gaseous TiCpH⁻, quartet, anion of: (cyclopentadienyl)hydridotitanium by ωB97X-D3(BJ) (remark: a ground state's spin is unsure; more diffuse functions might bind the anion more) → Hirshfeld partial charge on titanium -0.13 e, Cp ligand charge (Hirshfeld) -0.57 e, Hirshfeld charge q of the H atom bonded only to the central Ti -0.29 e, Hirshfeld spin population on the Ti atom 2.48, sum of Hirshfeld atomic spin populations over the Cp ligand 0.51, Hirshfeld N_α − N_β for the terminal H on the central Ti 0.01
AlN(10-10) surface terminated by one NH₂ per top-layer Al and one H per top-layer N, reaction N-AlEt2* + N2H4 → N-AlEt(NHNH2)* + C2H6 (co-reactant's ligand exchange; following N-H* + AlEt3 → N-AlEt2* + C2H6; the grafted Al is bonded to one N and one NH2 of the surface), 0.93 nm² surface cell by r2SCAN+rVV10 → TS distance between the H and C atoms that become bonded 1.57 Å, TS distance between the Al and N atoms that become bonded 1.96 Å, transition-state interatomic distance of the N–H bond broken in the reaction 1.18 Å, transition-state interatomic distance of the Al–C bond broken in the reaction 2.34 Å, lower bound on the imaginary frequency of the transition state 1065 cm⁻¹
beta-gallium(III) oxide, Cr(Ga) center, at the Ga site with 4 O neighbors (average distance 1.84 Å), spin moment 1 μB in the +2 charge state and 2 μB in the +1 charge state, with the +1 charge state in a metastable structure by HISS (remark: the host also self-traps holes; such barriers missed their lab check, and real ones can be far lower) → classical activation energy for hole capture at charge +1, from the CC diagram 0.00 eV, Marcus hole-capture barrier, q = +1 0.00 eV
ceria (cerium dioxide) in Fm-3m, No. 225, La(Ce) center by DFT-HSE06 → nearest-neighbour La–O distance, charge state -1 2.46 Å, magnitude of the La displacement from its lattice site for defect charge -1 0.00 Å
a-InZnO (In:Zn = 1:5), Zn atom (bonded to 4 O; 2.54 Å from the defect) at interstitial H (charge -1; as a hydroxyl; nearest metals Zn at 2.3 Å, Zn at 2.4 Å, Zn at 2.4 Å, Zn at 2.5 Å and In at 2.8 Å) by DFT-r2SCAN (remark: not checked against measurements; a learned potential made the glass; it may ionize in a larger cell; metals trap two of the electrons, and in HSE06 such forms are almost never as stable as charge +1; without the cell's charged background, about 0.2 eV higher per unit of positive charge; with the core hole its sign may differ) → initial-state ΔBE(Zn 1s) vs. the Zn mean in the defect-free film 0.59 eV, initial-state Zn 1s core-level binding energy shift relative to the same atom in the defect-free structure 0.22 eV
crystalline InF₃ in R-3c, etch reaction InF3(s) + HNMe2(g) → InF2(NMe2)(g) + HF(g) by ωB97M-V//r2SCAN+rVV10 (remark: only r2SCAN+rVV10 has a lab check's verdict) → energy of the overall reaction per atom removed 3.88 eV
CH₃C(CH)CH₃ adsorbed on the W (110) facet by rev-vdW-DF2 (remark: this method missed its lab check) → formation energy with CH₄(g) and H₂(g) as reference states 1.83 eV
one added water molecule (whole or as two hydroxyls) in amorphous In-Zn oxide (In:Zn = 1:1), at a site beside a void where it rests at charge 0 as two hydroxyls, with O bonded to Zn at 1.91 Å, Zn at 2.03 Å, In at 2.34 Å, and O bonded to Zn at 1.97 Å, In at 2.23 Å, Zn at 2.29 Å, Fermi level at the conduction band minimum, against water vapour by HISS (remark: a learned potential made the glass; not checked against measurements, and a related check on crystals missed; without dispersion; one site in one model) → formation energy in charge state 0 -1.19 eV
Ta-doped 2H-MoS₂ (P63/mmc) with 4.17% of Mo sites substituted (7.7×10²⁰ cm⁻³), layered bulk, periodic dopants (q = 0), undoped r2SCAN+rVV10 cell, w/o SOC by LAK on r2SCAN+rVV10 geometries (remark: the same calculation in HSE06 missed its lab check) → hole Drude effective mass 0.894 m0, bare plasma frequency ω_p 1.09 eV
OH-terminated amorphous SiO₂ (4.1 OH nm⁻²), surface O atom (bonded to H and Si, and to Mg of the adsorbate; level with the adsorbate-free surface's top heavy atom; one of 2 alike) beside intact adsorbed MgCp2, coverage 0.69 × 10¹⁴ cm⁻² by HSE06 ΔSCF on r2SCAN+rVV10 geometries (remark: its lab check passed, but had no case like this; one small patch, and a learned potential made the glass; the surface is metastable, as it has a lower form; partly dissociated, with a bond stretched by over 18%) → E_B(O 1s) (adsorbate-free surface E_vac = 0, calibrated to one experimental line) 538.03 eV, oxygen 1s core-electron binding energy shift (ΔCEBE) from the same level in the substrate -0.14 eV
amorphous AlOF, reaction Al* + F* + Hacac(g) → Al(acac)* + HF(g) at a top Al atom (originally bonded to 4 F and 2 O), in a rebuilt form of the surface, 1.39 nm² cell by ωB97M-V//r2SCAN+rVV10 (remark: not checked against measurements; one site of one small amorphous model) → energy of reaction for ligand uptake -1.10 eV
rhodium aluminide (RhAl) in Pm-3m, No. 221, F(Al) center by DFT-PBEsol (remark: not checked against measurements) → formation energy above that of the most favorable F site, at the Rh-rich extreme where the formation energy of a native defect falls to zero 0.00 eV, formation energy above that of the most favorable F site, at the Al-rich extreme where the formation energy of a native defect falls to zero 3.07 eV, E_f − E_f,min for F sites at mid-range chemical potentials 1.23 eV
gas-phase reaction BMe2(NHEt) → BHMe2 + HN=CHMe by ωB97M-V//PBE0-D3(BJ) (remark: not checked against measurements) → one-step enthalpic barrier at 298 K 229.2 kJ mol⁻¹, Gibbs activation energy of the one-step reaction at 298 K and 1 bar 234 kJ mol⁻¹, Gibbs activation energy of the one-step reaction at 500 K and 1 bar 236 kJ mol⁻¹, Gibbs activation energy of the one-step reaction at 700 K and 1 bar 238 kJ mol⁻¹
wurtzite AlN with B on 4.17% of the cation sites, (0001) film at +3% biaxial strain, one quasi-random Al46B2N48 cell, uniform polarization reversal through the layered hexagonal structure by DFT-r2SCAN (remark: not checked against measurements) → energy barrier to polarisation reversal, ΔE_b 239.6 meV per formula unit, E_reversed − E_initial (dopants fixed in place) 0.0 meV per formula unit
HCHO on the 0.25 ML fcc-O (2×2) precovered Ir(111) surface, non-dissociative adsorption, θ = 0.98 nm⁻² by r2SCAN+rVV10 (remark: not checked against measurements; at best metastable, as a reacted form is lower in r2SCAN+rVV10) → energy of adsorption, negative when adsorption is favorable -1.07 eV
missing O atom with F added, near the boundary of amorphous Al₂O₃ on amorphous In₃GaZn₂O₈, 1.3 Å from interface 1 on the amorphous Al₂O₃ side by DFT-HSE06 (remark: one site in one model; a nearby site is lower; a lower state of another sort isn't counted; a lower structure may be missing; not checked against measurements) → dissociation energy for release of a free F atom, E_F = E_VBM of a-In₃GaZn₂O₈ 3.41 eV, energy released on binding a free F atom, with the Fermi level at mid-gap of amorphous In₃GaZn₂O₈ 4.54 eV, binding energy with respect to atomic F (positive = exothermic binding) at E_F = E_C of amorphous In₃GaZn₂O₈ 5.67 eV
a-InGaO (In:Ga = 1:5), O atom (bonded to 1 In and 2 Ga; 2.48 Å from the defect) at interstitial H (charge -1; as H on metal; nearest metals Ga at 1.7 Å, In at 2.3 Å, Ga at 2.5 Å, In at 2.8 Å and In at 3.1 Å) by LAK on r2SCAN geometries (remark: such values missed their lab check; a learned potential made the glass; usually not the lowest form at this charge) → C_Q (e²qQ/h) of ¹⁷O 5.05 MHz
gas-phase ion-pair formation e⁻ + SiCl2(OEt) → SiCl2⁻ + OEt⁺ (rearranged) + e⁻ by CCSD(T)//ωB97X-D3(BJ) (remark: not checked against measurements) → thermochemical threshold at 0 K 8.22 eV
Ge–O bond cleavage in Ge(OH)₂F-OGe(OH)₃ (a cluster model of GeO₂) by H₂O₂ in aqueous solution with the reagent's O–O bond left intact, 3 additional explicit water molecules, 1 M etchant, associative mechanism by ωB97M-V/SMD//B3LYP-D4 (remark: this method missed its lab check) → ΔG‡ at 25 °C (maximum rise in G from the reactants or any prior minimum) 37.1 kJ mol⁻¹, log10 of the reaction rate per bond in 1/s from the Eyring equation at 25 °C with 1 M etchant 6.3, decimal logarithm of the second-order Eyring rate coefficient per bond in dm³ mol⁻¹ s⁻¹ at 25 °C and infinite dilution 6.3
gaseous InCl(OH), name: chloro(hydroxo)indium by CCSD(T)//ωB97X-D3(BJ) (remark: not checked against measurements) → ionization energy without geometry relaxation 8.82 eV, adiabatic ionisation energy 7.93 eV, vertical electron affinity 2.39 eV, adiabatic electron affinity (AEA) 2.99 eV, vertical detachment energy (VDE) of the anion 3.49 eV
amorphous Al₂O₃ surface with an OH density of 7.2 nm⁻², ethanethiol adsorbed, 1.11 nm² supercell by transition-state theory on HSE06-D3(BJ)//r2SCAN+rVV10 (remark: not checked against measurements; one patch of a glass that a learned potential made; the slab has a lower form) → activation energy for molecular desorption from the Arrhenius equation at 250 °C 0.77 eV, log10 k_des (k_des in s⁻¹) for desorption of the intact molecule at 150 °C 7.9, log10 k_des (k_des in s⁻¹) for desorption of the intact molecule at 250 °C 9.7, log10 k_des (k_des in s⁻¹) for desorption of the intact molecule at 350 °C 10.8, log10 k_des (k_des in s⁻¹) for desorption of the intact molecule at 450 °C 11.7
sinoite (disilicon dinitride oxide), Sn(Si) center, charge -1, spin 1/2, about C1 symmetry, nucleus: Si with 1 O at 1.64 Å and 3 N at 1.66 to 1.72 Å, 3.09 Å from the atom with the most spin by DFT-HSE06 (remark: this charge is never the stable one) → local spin population from Voronoi analysis 0.006 electrons, l = 0 projected spin population in the atom's PAW sphere -0.001 electrons, local p-channel spin population (PAW-sphere projection) 0.001 electrons, d-orbital spin population in the atom's PAW sphere 0.003 electrons
single adsorbed Cu atom on Cu(100) surface-alloyed with Ge to 25% of the top layer by transition-state theory on r2SCAN+rVV10 (remark: not checked against measurements; the added element's arrangement is assumed) → hopping rate per path in the easiest direction at 25 °C 74 s⁻¹, hopping rate per path in the easiest direction at 100 °C 11000 s⁻¹, hopping rate per path in the easiest direction at 250 °C 3.1e+06 s⁻¹, hopping rate per path in the easiest direction at 400 °C 7.2e+07 s⁻¹
unsupported 6-cation-layer ZrO₂ (110) slab cleaved from the tetragonal P42/nmc phase, symmetry-constrained bare slab at +1.5% biaxial strain, indexed to a 3.6 × 3.6 × 5.2 Å cell by r2SCAN+rVV10 (remark: not checked against measurements) → energy of the equally strained parent crystal relative to the unstrained bulk monoclinic (P21/c) phase 79.8 meV per cation